Simulation summary

Within HSE06, the (010) surface of Zr2CrN3 (Immm) (4.5 Å film) is found to have a total magnetic moment per atom of 0.52 Bohr magnetons per atom. orthorhombic ordered In0.25Ga0.75As (Amm2) was studied in r2SCAN+D3(BJ) (remark: doubtful: it includes the strain energy of another functional's geometry), where its heat of formation equals -0.32 eV per atom. Within vdW-DF, monoclinic Pd6Pt2AsP (Cm) is found to have a DOS near E_F (about ±0.4 eV) of 0.486 states/eV per atom. A (001) film of Bi2SnBa (thickness ≈ 9 Å, indices referred to the ordered cell, As substituted for the outermost Bi) was studied in r²SCAN (remark: doubtful: the cells may differ in a second way, such as a distortion that only some of them made, so their differences needn't come from the stated change), where its work function Φ equals 3.87 eV. B-site Pt in hexagonal Mg3BN3 (P63/mmc) (1 out of 6) was studied in HSE06, where its computed widest band gap in the vicinity of the Fermi level equals 1.268 eV, its computed electronic gap between occupied and empty levels equals 0.715 eV, its net μ_spin per cell equals 1 Bohr magnetons and its highest spin moment of any atom equals 0.391 Bohr magnetons. Within LAK, Pb-site In in monoclinic Pb2AgClBr4 (C2/m) (1 out of 6) is found to have a net μ_spin per cell of 1 Bohr magnetons and a highest spin moment of any atom of 0.357 Bohr magnetons. In-site Sb (site 3 of 3) in hexagonal In2Pt3 (P63/mmc) (1 out of 16) was studied in HSEsol, where its DOS near E_F (about ±0.4 eV) equals 0.189 states/eV per atom. Within HSE06, Ni8Cu3 (C2/m) (remark: doubtful: it includes the strain energy of another functional's geometry) is found to have a heat of formation of 0.01 eV per atom. The (110) surface of Rb2NaRuF6 (Fm-3m) (12.0 Å film) was studied in PBEsol, where its surface formation energy equals 0.40 J/m². tetragonal Ru3NbGe2 (P4/mmm) was studied in MACE-MPA-0 (machine-learned potential), where its Hill shear modulus equals 77.06 GPa, its modulus of elasticity (Hill average) equals 209.4 GPa, its elastic constant C11 equals 406.1 GPa, its elastic constant C12 equals 155.4 GPa, its elastic constant C13 equals 198.8 GPa and its elastic constant C33 equals 310.5 GPa. Within HSE06@PBE, a sheet of Ga4Se3S (Cm) (2 layers) is found to have a computed minimum vertical band gap of 2.509 eV. Within HSE06, Au substituting for Ag in Mg5RhAg (P4/mmm) (1 in 4) is found to have a DOS near E_F (about ±0.4 eV) of 0.343 states/eV per atom. monoclinic AgCuCr2SbS6 (C2) was studied in HSE06, where its total magnetic moment per atom equals 0.45 Bohr magnetons per atom. CsRbCa2H6 (Fm-3m) was studied in HSEsol, where its mean atomic volume equals 18.4 A^3/atom. triclinic PdPt5Te4S8 (P1) was studied in r2SCAN+D3(BJ), where its mixing energy relative to Pt5PdS12 and Pt5PdTe12 in the C2/m structure equals 41.62 meV per atom. The (101) surface of tetragonal Bi2RhCa (P4/nmm) (slab thickness = 8.2 Å) was studied in rev-vdW-DF2 (remark: doubtful: it includes the strain energy of another functional's geometry), where its surface formation energy equals 0.57 J/m². A (001) film of PtBa4P (approximately 10 Å thick, indexed in the unit cell of the ordered structure) was studied in optB88-vdW, where its computed electronic band gap equals 0.00 eV. Within PBEsol, a (001) film of Ga4Ir2Sc3 (thickness ≈ 14 Å, indices referred to the ordered cell, Pb substituted for the outermost Ga) is found to have a mean nearest-neighbour distance of 2.632 Å, a distance between the outermost atomic planes of 13.08 Å and a first-neighbor distance from a substitutional site to the film's host atoms of 2.761 Å. Within HSE06+D3, a sheet of GaAlSeS (P-3m1) (4 layers) is found to have a mean nearest-neighbour distance of 2.385 Å, a distance between the outermost atomic planes of 29.38 Å and a mean interlayer spacing ⟨d⟩ of 8.242 Å. The (001) surface of monoclinic Cu4Ni3Hf2 (C2/m) (slab thickness = 18.1 Å) was studied in HSE06, where its DOS near E_F (about ±0.2 eV) equals 0.332 states/eV per atom. A neutral vacant Zr site in tetragonal NbZr2Si2 (P4/mbm) (calculated in a cell of 30 atoms) was studied in r²SCAN, where its average outward breathing displacement of the defect's nearest neighbours equals -0.055 Å and its maximum host-atom displacement equals 0.117 Å. Within SevenNet-l3i5 (machine-learned potential), Bi substituting for Ca (site 3 of 3) in Ca3Gd4O9 (R3) (1 in 6) is found to have a substitution energy of 4.53 eV. Within r2SCAN+D3(BJ), Sn substituting for Al in AlB2 (P6/mmm) (1 in 8) is found to have a substitution energy of 3.87 eV. A neutral Si-on-Rh antisite (next to 6 Rh, 2 Si and 4 Ti) in orthorhombic Rh5Ti2Si (Pbam) (32-atom cell, μ_i = μ_i(pure element)) was studied in LDA (remark: doubtful: it includes the strain energy of another functional's geometry), where its defect formation enthalpy ΔH_f equals 0.69 eV. Al-site Mg in B20 AlPt (1 out of 16) was studied in HSE06, where its DOS near E_F (about ±0.4 eV) equals 0.238 states/eV per atom. Within HSE06, Ti substituting for V in V3S4 (P63/m) (1 in 12) is found to have a DOS near E_F (about ±0.4 eV) of 0.212 states/eV per atom. Within DD-r2SCANH, orthorhombic ZrSrO3 (Pnma) is found to have a computed electronic band gap of 6.12 eV. Within HSE06, a (100) film of AlMn2Si (thickness ≈ 8 Å, indices referred to the ordered cell, In substituted for the outermost Al) is found to have a total magnetic moment per atom of 1.57 Bohr magnetons per atom. Within HSE06, the (110) surface of SrScCuTe3 (Cmcm) (4.0 Å film) is found to have an electron affinity (EA) of 3.45 eV. The (110) surface of Fe5Pt2Pd2Ni (P4mm) (5.6 Å film) was studied in HSE12, where its computed electronic band gap equals 0.00 eV. Within HSE06, the (001) surface of AgInBi (Immm) (11.7 Å film) is found to have a work function Φ of 4.25 eV. Within HSE06, the (001) surface of SiGe (P4122) (6.9 Å film, hydrogen-capped) is found to have a computed electronic band gap of 2.55 eV. When Si0.5Ge0.5 (alloy, amorphous) is measured, the optical gap is 1.43 eV (film, hydrogenated a-Si,Ge:H, about 50 at.% Ge, magnetron sputtered, Tauc plot).